Computed values

Calculations on the niobium nickel silicide NbNi₁₂Si₃ (space group P4/mmm) with r²SCAN yield a CIELAB lightness L* of 84, an a* (CIELAB colour) of 1, a CIELAB b* of 5 and a chroma (C*_ab) of 5.
Calculations on Sc₈As₃NS₃ (space group R3̄m) with r²SCAN yield an unscreened intraband plasma energy of 2.72 eV, a minimum unscreened plasma energy over polarizations of 2.60 eV, a lowest bulk plasmon energy of 17.89 eV, a solar absorptance of an opaque sample of 57 %, a luminous transmittance of a 10 nm thick film of 49 % and a hyperbolic bandwidth of 0.00 eV.